Relaxed structures from a DFT study of randomly placed Sn atoms on Al sites in RuAl (Pm-3m); 11.8 per 100 lattice sites, or 24% of the Al sites

They can include metastable forms, forms that only their symmetry keeps from distorting, and reference structures, such as a clean host or a free molecule. Many lattices were held, and may come from another functional. Learned potentials proposed many of the starting structures, and made any amorphous part.

A periodic cell (81 Al, 106 Ru and 25 Sn atoms), relaxed in PBEsol with the lattice free:
212
Lattice="0.0022 -12.116 6.0569 3.036 -6.0666 -12.1296 15.1601 3.0273 3.0304" pbc="T T T"
Al 4.571 -7.554 -10.649
Al 10.635 -4.537 -10.571
Ru 3.04 -6.063 -9.156
Ru 3.06 -9.084 -9.144
Ru 6.102 -9.124 -9.134
Ru 6.104 -6.044 -9.139
Ru 9.095 -6.038 -9.093
Ru 12.161 -6.042 -9.086
Al 4.618 -10.671 -7.654
Al 4.598 -4.55 -7.657
Al 4.611 -13.667 -7.599
Al 7.558 -10.636 -7.614
Sn 4.576 -7.59 -7.617
Al 7.64 -7.585 -7.646
Al 13.593 -7.577 -7.595
Al 10.629 -7.548 -7.583
Al 7.595 -4.556 -7.634
Al 10.636 -4.553 -7.605
Al 13.632 -4.548 -7.585
Al 16.668 -4.509 -7.564
Ru 3.073 -18.142 -6.057
Ru 3.087 -15.198 -6.074
Ru 6.078 -15.161 -6.087
Ru 6.105 -12.155 -6.102
Ru 12.158 -12.171 -6.117
Ru 3.085 -12.148 -6.085
Ru 9.058 -12.142 -6.095
Ru 3.058 -9.102 -6.069
Ru 6.106 -9.138 -6.109
Ru 9.111 -9.099 -6.096
Ru 12.123 -9.054 -6.087
Ru 15.119 -9.107 -6.112
Ru 3.03 -6.082 -6.088
Ru 6.099 -6.065 -6.112
Ru 9.155 -6.07 -6.115
Ru 12.123 -6.054 -6.085
Ru 15.104 -6.037 -6.091
Ru 9.132 -3.05 -6.126
Ru 12.149 -3.07 -6.089
Ru 15.112 -3.054 -6.096
Ru 3.002 -2.975 -6.064
Ru 6.092 -3.034 -6.114
Al 4.581 -16.654 -4.553
Al 7.591 -16.651 -4.564
Al 4.62 -13.676 -4.598
Al 13.692 -13.691 -4.56
Al 7.551 -13.647 -4.563
Sn 10.613 -13.643 -4.56
Sn 16.709 -10.667 -4.602
Al 7.638 -10.643 -4.561
Al 10.576 -10.571 -4.56
Sn 13.6 -10.621 -4.558
Sn 7.602 -7.618 -4.555
Al 10.651 -7.57 -4.559
Al 13.585 -7.527 -4.576
Al 13.609 -4.56 -4.562
Al 16.613 -4.553 -4.618
Sn 4.55 -4.542 -4.572
Sn 16.655 -1.516 -4.594
Sn 4.576 -10.618 -4.536
Al 4.567 -7.6 -4.489
Sn 16.671 -7.555 -4.535
Sn 7.658 -4.559 -4.533
Al 10.671 -4.597 -4.548
Sn 1.447 -4.526 -4.517
Sn 10.661 -1.526 -4.545
Al 13.627 -1.532 -4.541
Ru 3.069 -15.172 -3.074
Ru 6.108 -15.161 -3.07
Ru 15.083 -3.064 -3.051
Ru 9.089 -15.176 -3.036
Ru 12.16 -15.17 -3.022
Ru 15.13 -15.138 -3.014
Ru 12.156 -12.162 -3.009
Ru 15.144 -12.181 -3.023
Ru 2.999 -12.08 -2.998
Ru 6.13 -12.115 -3.035
Ru 9.073 -12.118 -3.038
Ru 3.026 -9.108 -2.965
Ru 6.082 -9.1 -2.969
Ru 9.111 -9.082 -3.013
Ru 15.111 -9.063 -3.004
Ru 12.126 -9.032 -3.028
Ru 3.016 -6.111 -2.982
Ru 6.082 -6.105 -2.973
Ru 9.155 -6.086 -2.979
Ru 12.124 -6.068 -3.021
Ru 15.075 -6.068 -3.038
Ru 12.141 -3.076 -3.003
Ru 2.992 -2.981 -3.019
Ru 6.088 -3.023 -2.988
Ru 9.144 -3.048 -2.96
Al 16.668 -13.679 -1.564
Al 7.637 -13.632 -1.565
Al 10.629 -13.675 -1.529
Al 13.632 -13.65 -1.505
Sn 4.557 -13.606 -1.54
Al 1.492 -10.595 -1.496
Al 4.549 -10.557 -1.457
Al 7.562 -10.58 -1.504
Sn 10.634 -10.596 -1.51
Al 13.637 -10.579 -1.476
Sn 16.672 -10.61 -1.488
Al 1.503 -7.615 -1.465
Al 4.55 -7.634 -1.47
Al 13.62 -7.563 -1.495
Al 16.616 -7.574 -1.462
Al 10.63 -7.546 -1.487
Al 1.507 -4.555 -1.463
Al 10.631 -4.582 -1.498
Al 13.587 -4.578 -1.495
Sn 16.653 -4.615 -1.521
Al 1.513 -1.464 -1.514
Sn 4.541 -1.455 -1.492
Al 7.643 -1.538 -1.486
Al 10.635 -1.52 -1.478
Al 13.585 -1.518 -1.549
Al 7.605 -7.585 -1.45
Sn 4.534 -4.589 -1.446
Al 7.637 -4.575 -1.444
Ru 3.001 -12.069 0.006
Ru 6.064 -12.052 -0.009
Ru 9.089 -12.092 -0.015
Ru 12.18 -12.111 0.005
Ru 15.097 -12.117 -0.001
Ru 3.018 -9.092 0.017
Ru 6.07 -9.075 0.022
Ru 9.099 -9.061 0.024
Ru 12.148 -9.051 0.033
Ru 15.116 -9.057 0.037
Ru 3.004 -6.116 0.042
Ru 6.093 -6.108 0.044
Ru 9.12 -6.083 0.017
Ru 12.126 -6.076 0.016
Ru 15.11 -6.091 0.044
Ru 6.085 -3.054 0.034
Ru 9.142 -3.066 0
Ru 12.1 -3.079 -0.02
Ru 15.128 -3.097 0.02
Ru 2.999 -3.02 0.04
Ru 6.05 0.045 0.039
Ru 9.152 0.013 -0.002
Ru 12.096 0.018 -0.037
Ru 3.009 0.051 0.023
Ru 15.152 0.059 -0.011
Al 1.495 -13.555 1.496
Al 4.497 -13.556 1.505
Sn 7.564 -13.588 1.516
Al 1.515 -10.59 1.488
Al 4.533 -10.577 1.501
Al 10.633 -10.556 1.545
Al 13.629 -10.577 1.52
Al 7.594 -10.536 1.481
Al 1.52 -7.613 1.516
Al 4.537 -7.593 1.503
Al 7.592 -7.582 1.523
Al 10.629 -7.577 1.507
Al 13.632 -7.57 1.539
Al 1.567 -4.566 1.515
Al 4.55 -4.575 1.544
Al 7.603 -4.601 1.486
Al 10.617 -4.578 1.501
Al 13.62 -4.605 1.531
Al 4.517 -1.506 1.545
Sn 7.603 -1.51 1.525
Al 10.622 -1.521 1.503
Sn 13.631 -1.545 1.479
Al 10.581 1.534 1.506
Sn 13.63 1.574 1.523
Al 16.608 -10.545 1.55
Ru 2.996 -12.061 3.004
Ru 6.031 -12.052 3.004
Ru 9.142 -12.089 3.047
Ru 12.153 -12.081 3.044
Ru 15.103 -12.069 3.019
Ru 3.027 -9.088 3.009
Ru 6.031 -9.063 2.996
Ru 9.126 -9.061 3
Ru 12.138 -9.069 3.021
Ru 15.136 -9.06 3.031
Ru 0.065 -6.091 2.995
Ru 3.052 -6.1 3.006
Ru 6.039 -6.097 2.995
Ru 9.128 -6.094 2.991
Ru 12.125 -6.086 3.014
Ru 15.155 -6.081 3.031
Ru 12.085 -3.083 3.017
Ru 15.193 -3.092 3.03
Ru 6.036 -3.048 3.013
Ru 9.148 -3.047 3.013
Ru 12.064 0.022 3.036
Ru 15.212 0.026 3.039
Al 1.526 -10.592 4.531
Sn 7.585 -10.579 4.543
Al 10.663 -10.573 4.523
Al 13.639 -10.565 4.511
Al 4.494 -10.545 4.53
Al 4.543 -7.586 4.522
Al 7.572 -7.584 4.483
Al 10.614 -7.585 4.503
Al 13.645 -7.576 4.524
Sn 7.588 -4.564 4.516
Al 10.641 -4.581 4.493
Al 13.644 -4.609 4.491
Sn 13.639 -1.525 4.521
Ru 9.148 -9.079 6.045
Ru 12.113 -9.058 6.015
Ru 15.178 -9.041 6.024
Ru 12.121 -6.114 6.003
Ru 15.2 -6.105 6.014
Ru 6.014 -9.078 6.051
Al 13.649 -7.581 7.564

A periodic cell (81 Al, 106 Ru and 25 Sn atoms), relaxed in PBEsol with the lattice free:
212
Lattice="-3.0336 6.0599 -12.1299 3.0358 -12.1242 -6.0679 -15.1592 -3.0258 -0.0002" pbc="T T T"
Ru -15.137 -9.059 -18.166
Al -13.643 -7.573 -16.692
Al -10.604 -7.607 -16.71
Al -7.58 -7.616 -16.685
Al -7.603 -4.539 -16.66
Sn -4.545 -4.535 -16.716
Al -1.488 -4.548 -16.679
Al -4.54 -7.631 -16.632
Ru -12.16 -9.112 -15.193
Ru -9.069 -9.118 -15.191
Ru -15.194 -6.094 -15.193
Ru -12.135 -6.099 -15.225
Ru -9.049 -6.092 -15.211
Ru -6.092 -6.104 -15.167
Ru -3.014 -6.08 -15.188
Ru 0.025 -6.051 -15.194
Ru -12.1 -3.057 -15.205
Ru -15.229 -3.041 -15.16
Ru -9.059 -3.037 -15.22
Ru -6.065 -3.011 -15.186
Ru -2.998 -3.002 -15.162
Al -10.633 -10.619 -13.653
Al -13.683 -7.624 -13.659
Sn -10.598 -7.639 -13.659
Al -7.555 -7.59 -13.657
Al -4.591 -7.609 -13.662
Sn -1.496 -7.573 -13.653
Sn -13.685 -4.566 -13.685
Al -1.498 -4.537 -13.658
Al -13.617 -10.581 -13.649
Sn -10.547 -4.574 -13.646
Al -7.558 -4.595 -13.638
Sn -4.548 -4.553 -13.613
Al -16.707 -1.527 -13.624
Al -13.696 -1.483 -13.624
Sn -10.615 -1.472 -13.634
Sn -7.536 -1.522 -13.607
Al -4.507 -1.488 -13.622
Al -1.564 -1.537 -13.626
Al -7.564 1.516 -13.627
Al -4.549 1.459 -13.593
Ru -6.09 -9.062 -12.159
Ru -3.056 -9.062 -12.158
Ru -12.149 -9.118 -12.108
Ru -9.069 -9.115 -12.111
Ru 0.05 -9.074 -12.136
Ru -15.217 -6.122 -12.135
Ru -12.121 -6.129 -12.106
Ru -9.041 -6.093 -12.085
Ru -6.081 -6.092 -12.103
Ru -3.031 -6.072 -12.087
Ru 0.017 -6.053 -12.111
Ru -15.232 -3.013 -12.141
Ru -12.106 -3.026 -12.107
Ru -9.052 -3.049 -12.054
Ru -6.046 -3.035 -12.055
Ru -3.025 -3.027 -12.095
Ru -15.202 0.038 -12.133
Ru -6.031 0.018 -12.08
Ru -3.042 -0.005 -12.111
Ru -12.13 0.077 -12.115
Ru -9.07 0.051 -12.081
Ru -15.176 3.043 -12.112
Ru -12.133 3.029 -12.109
Ru -9.104 3.007 -12.085
Ru -6.052 2.989 -12.085
Ru -3.014 3.004 -12.097
Al -13.647 -10.602 -10.607
Al -10.622 -10.594 -10.638
Al -7.603 -10.57 -10.609
Sn -4.584 -10.588 -10.643
Al -13.654 -7.637 -10.614
Al -10.579 -7.613 -10.585
Al -7.566 -7.588 -10.609
Al -4.561 -7.538 -10.615
Al -1.496 -7.533 -10.58
Sn -13.68 -4.6 -10.62
Al -10.551 -4.585 -10.567
Al -7.543 -4.57 -10.595
Al -4.554 -4.572 -10.57
Al -1.543 -4.581 -10.614
Al -10.549 -1.473 -10.611
Al -7.553 -1.494 -10.554
Al -4.542 -1.51 -10.603
Al -1.574 -1.523 -10.641
Sn -13.655 -1.45 -10.609
Al -16.693 1.523 -10.621
Al -10.604 1.528 -10.604
Al -7.563 1.525 -10.6
Al -4.537 1.521 -10.6
Al -1.562 1.525 -10.616
Al -13.675 1.578 -10.617
Al -4.528 4.532 -10.612
Ru -12.147 -12.118 -9.111
Ru -9.104 -12.108 -9.084
Ru -6.069 -12.126 -9.05
Ru -12.141 -9.089 -9.129
Ru -9.066 -9.084 -9.116
Ru 0.03 -9.054 -9.085
Ru -6.095 -9.048 -9.091
Ru -3.017 -9.019 -9.087
Ru -12.086 -6.128 -9.115
Ru -9.058 -6.086 -9.114
Ru -6.06 -6.068 -9.102
Ru -3.041 -6.067 -9.104
Ru -0.003 -6.073 -9.107
Ru -3.068 -3.065 -9.128
Ru -0.045 -3.119 -9.114
Ru -15.218 -2.977 -9.102
Ru -12.082 -3.036 -9.133
Ru -9.044 -3.049 -9.124
Ru -6.046 -3.037 -9.109
Ru -9.056 0.047 -9.12
Ru -6.052 0.01 -9.11
Ru -3.062 0.021 -9.124
Ru -15.201 0.051 -9.084
Ru -12.133 0.085 -9.101
Ru -9.102 3.025 -9.101
Ru -6.071 3.012 -9.113
Ru -3.014 3.02 -9.117
Al -10.547 -4.597 -7.65
Al -10.622 -13.642 -7.555
Sn -10.617 -10.6 -7.575
Al -7.569 -10.613 -7.576
Al 1.517 -10.554 -7.573
Al -1.464 -10.546 -7.581
Al -13.653 -7.643 -7.614
Al -10.588 -7.58 -7.638
Al -7.567 -7.575 -7.598
Al -1.5 -7.559 -7.587
Al 1.497 -7.573 -7.606
Al -4.56 -7.535 -7.604
Al -7.546 -4.553 -7.649
Al -4.551 -4.557 -7.606
Al -1.548 -4.62 -7.627
Sn -13.625 -4.543 -7.606
Sn -10.607 -1.484 -7.642
Al -7.525 -1.507 -7.627
Al -4.578 -1.509 -7.623
Sn -1.567 -1.53 -7.595
Al -13.706 -1.423 -7.557
Al -7.568 1.535 -7.636
Al -4.548 1.494 -7.628
Al -10.601 1.571 -7.585
Al -1.539 1.577 -7.584
Sn -4.531 -10.591 -7.535
Ru -12.18 -9.108 -6.077
Ru -9.039 -9.096 -6.081
Ru -6.075 -9.065 -6.059
Ru 0.036 -9.054 -6.085
Ru -3.021 -9.019 -6.072
Ru -12.132 -6.116 -6.111
Ru -9.066 -6.084 -6.135
Ru -6.035 -6.072 -6.115
Ru -3.051 -6.081 -6.103
Ru 0.013 -6.097 -6.097
Ru -0.001 -3.085 -6.092
Ru -15.195 -2.956 -6.059
Ru -12.165 -2.974 -6.076
Ru -9.046 -3.017 -6.126
Ru -6.037 -3.015 -6.122
Ru -3.088 -3.049 -6.085
Ru -15.181 0.04 -6.059
Ru -9.075 0.027 -6.12
Ru -6.06 -0.02 -6.119
Ru -3.045 0.017 -6.082
Ru -12.164 0.066 -6.073
Ru -3.061 -12.161 -6.022
Ru -12.15 -12.139 -6.05
Ru -9.078 -12.145 -6.049
Ru -6.076 -12.15 -6.036
Ru 0.047 -12.11 -6.048
Al -10.634 -10.655 -4.569
Al -7.564 -10.625 -4.601
Sn -10.613 -7.621 -4.553
Al -7.524 -7.586 -4.591
Al -4.54 -7.553 -4.601
Al 1.514 -7.582 -4.555
Al -4.546 -4.556 -4.576
Sn -1.519 -4.568 -4.561
Sn -10.627 -4.534 -4.562
Sn -7.54 -4.546 -4.568
Al -7.531 -1.518 -4.567
Al -4.548 -1.548 -4.601
Al -1.57 -1.478 -4.557
Sn -4.529 1.543 -4.555
Al -13.658 -7.63 -4.55
Al -1.496 -7.563 -4.55
Sn -13.703 -4.538 -4.504
Sn -10.601 -1.464 -4.525
Al -13.684 -1.431 -4.546
Al -1.493 1.545 -4.549
Ru -12.157 -6.074 -2.965
Ru -3.024 -6.066 -3.027
Ru 0.013 -6.096 -3.006
Ru -9.112 -6.034 -2.992
Ru -6.014 -6.042 -3.044
Ru -3.054 -3.052 -3.044
Ru 0.015 -3.087 -2.992
Ru -12.153 -2.993 -2.958
Ru -9.079 -3.011 -2.966
Ru -6.051 -3.03 -3.029
Ru -15.168 -2.948 -3.016
Ru -6.073 -0.027 -3.041
Ru -3.007 0.026 -3.038
Al -13.631 -4.518 -1.452
Al -10.629 -4.518 -1.456
Al -7.551 -4.491 -1.464
Al -7.613 -1.558 -1.481
Sn -4.562 -1.512 -1.487
Sn -1.468 -1.526 -1.509
Al -10.62 -1.511 -1.445

A periodic cell (81 Al, 106 Ru and 25 Sn atoms), relaxed in PBEsol with the lattice free:
212
Lattice="-0.0014 -6.0568 12.1264 -9.1012 9.0923 6.0678 -12.129 -9.0878 -3.0315" pbc="T T T"
Sn -13.609 -7.624 -1.52
Al -10.555 -7.628 -1.474
Ru -12.097 -9.128 0.029
Ru -12.117 -6.09 0.035
Ru -9.04 -6.094 0.003
Ru -9.052 -2.976 -0.012
Ru -6.073 -3.016 -0.004
Ru -15.167 -6.041 0.065
Al -13.646 -7.616 1.513
Al -10.588 -7.635 1.481
Al -16.654 -4.494 1.492
Al -13.676 -4.487 1.548
Sn -10.59 -4.514 1.515
Al -7.53 -4.521 1.479
Al -4.6 -4.53 1.508
Al -4.558 -1.552 1.52
Al -13.661 -1.476 1.511
Al -10.6 -1.466 1.518
Al -7.57 -1.54 1.519
Al -1.535 -1.523 1.538
Sn -4.537 1.49 1.551
Ru -12.125 -9.136 3.003
Ru -9.051 -9.113 3.012
Ru -12.158 -6.059 2.997
Ru -9.044 -6.097 2.993
Ru -6.042 -6.08 3.005
Ru -15.154 -6.036 2.981
Ru -18.194 -2.957 3.044
Ru -15.152 -2.976 3.017
Ru -12.172 -2.965 3.03
Ru -9.07 -2.966 3.029
Ru -6.038 -3.011 3.019
Ru -15.189 -0.017 3.019
Ru -12.127 -0.019 3.018
Ru -9.117 -0.024 3.049
Ru -9.132 3.012 3.019
Ru -3.072 -3.015 3.06
Ru -6.071 -0.055 3.068
Ru -3.034 -0.061 3.082
Ru -18.164 -0.019 3.058
Ru -6.046 3.048 3.053
Al -13.656 -10.627 4.541
Al -7.53 -7.611 4.545
Sn -7.531 -4.551 4.546
Al -13.665 -4.493 4.548
Al -10.63 -1.473 4.533
Al -1.521 -1.543 4.544
Sn -13.671 1.515 4.54
Sn -10.665 4.56 4.527
Sn -7.568 4.573 4.547
Al -10.597 -10.599 4.551
Sn -13.649 -7.583 4.56
Sn -10.572 -7.609 4.553
Sn -16.675 -4.498 4.552
Sn -10.651 -4.501 4.593
Al -4.525 -4.542 4.556
Al -19.692 -1.489 4.569
Al -16.656 -1.466 4.567
Al -13.67 -1.524 4.556
Al -7.582 -1.495 4.56
Al -4.564 -1.544 4.569
Al -16.703 1.495 4.561
Al -10.591 1.464 4.55
Al -7.58 1.467 4.565
Al -4.558 1.489 4.558
Al -13.709 4.585 4.585
Ru -3.03 -0.059 6.027
Ru -9.084 0.007 6.047
Ru -6.08 -0.037 6.038
Ru -6.081 3.011 6.049
Ru -12.161 -12.079 6.059
Ru -15.161 -9.126 6.099
Ru -12.125 -9.121 6.105
Ru -9.056 -9.106 6.086
Ru -9.07 -6.071 6.125
Ru -6.044 -6.079 6.088
Ru -15.153 -6.034 6.13
Ru -12.148 -6.048 6.141
Ru -18.186 -2.962 6.075
Ru -15.152 -2.991 6.099
Ru -12.197 -3.003 6.087
Ru -9.061 -3.014 6.092
Ru -6.037 -3.021 6.085
Ru -3.043 -3.03 6.067
Ru -0.037 -2.992 6.067
Ru -18.171 -0.005 6.077
Ru -15.183 -0.009 6.089
Ru -12.155 -0.003 6.066
Ru -15.189 3.041 6.088
Ru -12.171 3.021 6.096
Ru -9.094 2.981 6.073
Ru -12.181 6.094 6.071
Ru -9.091 6.126 6.085
Ru -9.086 9.031 6.061
Al -10.582 -10.566 7.546
Al -4.549 -4.544 7.543
Al -7.541 -1.505 7.541
Al -10.647 1.506 7.54
Al -13.652 -10.591 7.555
Al -16.686 -7.58 7.602
Al -13.66 -7.576 7.628
Al -10.596 -7.581 7.612
Al -7.568 -7.58 7.571
Al -4.56 -7.544 7.571
Al -10.619 -4.576 7.633
Al -7.568 -4.551 7.618
Al -16.65 -4.518 7.625
Al -13.659 -4.52 7.581
Al -1.562 -4.538 7.574
Al -4.54 -1.551 7.579
Al -19.685 -1.476 7.599
Al -16.665 -1.498 7.58
Al -13.7 -1.497 7.601
Sn -10.617 -1.508 7.591
Al -16.656 1.494 7.581
Al -13.671 1.501 7.61
Al -7.6 1.498 7.568
Sn -4.565 1.471 7.572
Sn -10.624 4.557 7.627
Al -7.576 4.569 7.578
Ru -6.073 -3.029 9.046
Ru -12.141 -12.095 9.054
Ru -9.028 -12.122 9.096
Ru -15.19 -9.053 9.075
Ru -9.06 -9.053 9.075
Ru -6.092 -9.064 9.102
Ru -12.124 -9.041 9.063
Ru -18.155 -6.082 9.103
Ru -15.185 -6.068 9.082
Ru -12.121 -6.072 9.086
Ru -9.096 -6.073 9.087
Ru -6.089 -6.09 9.062
Ru -3.024 -6.079 9.059
Ru -9.104 -3.077 9.095
Ru -18.148 -2.977 9.101
Ru -15.185 -2.997 9.093
Ru -12.145 -3.029 9.103
Ru -3.019 -3.011 9.064
Ru -15.171 0.005 9.097
Ru -12.191 0.004 9.1
Ru -9.076 0.026 9.075
Ru -6.071 -0.016 9.099
Ru -12.203 3.034 9.103
Ru -9.073 3.002 9.075
Ru -6.072 3.011 9.113
Ru -9.097 6.121 9.106
Sn -10.567 -10.594 10.575
Al -7.536 -10.582 10.621
Sn -13.681 -10.544 10.629
Al -16.657 -7.565 10.606
Al -7.587 -7.566 10.588
Al -4.569 -7.612 10.579
Al -13.665 -7.549 10.6
Al -10.613 -7.533 10.587
Al -10.589 -4.566 10.601
Al -7.62 -4.599 10.571
Sn -4.561 -4.556 10.558
Al -1.523 -4.558 10.55
Sn -19.702 -4.527 10.622
Al -16.676 -4.542 10.606
Sn -13.661 -4.547 10.62
Al -16.661 -1.487 10.613
Al -13.669 -1.48 10.587
Al -10.665 -1.538 10.638
Sn -7.603 -1.52 10.618
Al -4.531 -1.475 10.602
Al -13.703 1.52 10.626
Sn -10.635 1.523 10.602
Al -7.539 1.509 10.64
Sn -7.585 4.565 10.597
Al -10.666 4.588 10.655
Ru -12.136 -9.003 12.138
Ru -18.15 -6.085 12.128
Ru -15.193 -6.074 12.146
Ru -12.115 -6.077 12.135
Ru -9.122 -6.087 12.098
Ru -6.086 -6.123 12.101
Ru -3.03 -6.125 12.099
Ru -18.146 -2.984 12.134
Ru -15.216 -3.019 12.128
Ru -12.104 -3.035 12.129
Ru -9.154 -3.039 12.122
Ru -6.055 -2.994 12.136
Ru -3.034 -2.995 12.087
Ru -15.182 0.019 12.117
Ru -12.155 0.008 12.127
Ru -6.047 0.024 12.149
Ru -12.165 3.051 12.144
Ru -15.188 -9.03 12.154
Ru -9.109 0.016 12.165
Ru -9.126 3.024 12.156
Al -16.644 -4.556 13.641
Al -13.666 -4.591 13.633
Al -10.658 -4.575 13.635
Sn -7.617 -4.559 13.636
Sn -13.665 -1.519 13.65
Al -10.589 -1.496 13.607
Al -7.568 1.497 13.638
Al -16.689 -7.566 13.657
Sn -19.696 -4.543 13.673
Al -16.702 -1.487 13.66
Al -7.586 -1.468 13.654
Al -4.579 -1.454 13.655
Al -10.647 1.52 13.659
Ru -12.12 -3.065 15.125
Ru -6.042 0.046 15.142
Ru -12.155 0.054 15.146
Ru -9.109 0.051 15.125
Ru -15.22 -3.025 15.163
Ru -9.133 3.003 15.151
Al -7.568 1.532 16.649
Al -10.623 1.546 16.664
